First-principles data

Task: estimate the AM05 result for PtCuZn<sub>3</sub>(001) (space group C2/c, No. 15) (t<sub>film</sub> = 6.5 Å).
Answer: work function 4.51 eV

Task: estimate the DFT-r2SCAN result for Ti<sub>4</sub>InSbN<sub>2</sub>(11-20) (space group P-6m2, No. 187) (t<sub>film</sub> = 4.7 Å).
Answer: work function 3.85 eV

Task: estimate the r²SCAN+SOC result for MgPd<sub>8</sub>(100) (space group I4/mmm, No. 139) (t<sub>film</sub> = 8.3 Å).
Answer: work function 4.58 eV

Q: What does DFT-HSE06 give for Zr<sub>5</sub>RhZn<sub>4</sub>(110) (space group P4/mmm, No. 123) (t<sub>film</sub> = 9.4 Å)?
A: The work function is 4.10 eV.

Task: estimate the DFT-r2SCAN result for Mo<sub>2</sub>C(001) (space group Pnnm, No. 58) (t<sub>film</sub> = 10.5 Å).
Answer: work function 4.39 eV
Measurements on Mo2C (phase not stated) find a work function of 4.74 eV.

Q: What does optPBE-vdW give for the (10-11) surface of Fe2Co3 (space group R-3m) (8.5 Å film) (remark: not the ground state)?
A: The work function is 4.73 eV.

Task: estimate the DFT-HSE06 result for the (010) surface of Ta2Rh3 (space group Fdd2) (9.8 Å film).
Answer: work function 4.56 eV

Task: estimate the v2-sregTM result for the (10-10) surface of FePt5 (space group P-62m) (16.5 Å film).
Answer: work function 5.22 eV

Task: estimate the DFT-HSE06 result for BaNi<sub>3</sub>(11-20) (space group R-3m, No. 166) (t<sub>film</sub> = 4.1 Å) (remark: doubtful).
Answer: work function 2.82 eV

Task: estimate the MS-PBEl result for Co<sub>2</sub>Se<sub>3</sub>(0001) (space group R-3c, No. 167) (t<sub>film</sub> = 10.3 Å).
Answer: work function 4.52 eV

Task: estimate the DFT-PBEsol result for FePt<sub>2</sub>Au(11-20) (space group R-3m, No. 166) (t<sub>film</sub> = 6.9 Å).
Answer: work function 4.95 eV

Q: What does HSE12s give for HfRu<sub>2</sub>Ge(110) (space group Fm-3m, No. 225) (t<sub>film</sub> = 4.4 Å)?
A: The work function is 4.11 eV.

Q: What does DFT-PBEsol give for the (100) surface of TiCu4 (space group I4/m) (8.7 Å film)?
A: The work function is 4.62 eV.

Q: What does DFT-r2SCAN give for the (10-10) surface of MgPdGa (space group P-62m) (21.3 Å film)?
A: The work function is 4.27 eV.

Q: What does DFT-PBEsol give for the (100) surface of Hf6MoAl (space group I4/mmm) (4.5 Å film)?
A: The work function is 4.12 eV.

Task: estimate the DFT-r2SCAN result for Ta<sub>3</sub>Al<sub>2</sub>(100) (space group P4/mbm, No. 127) (t<sub>film</sub> = 10.4 Å).
Answer: work function 4.31 eV